Task: estimate the r²SCAN with semicore states result for an O atom (bonded to 3 In at 2.00 to 2.10 Å) in InGaZnO4 (amorphous, low density, 5.53 g/cm³) (pristine structure from quench run 3) (remark: such values missed their lab check; a learned potential made the glass).
Answer: ¹⁷O quadrupole coupling constant (C_Q) 6.14 MHz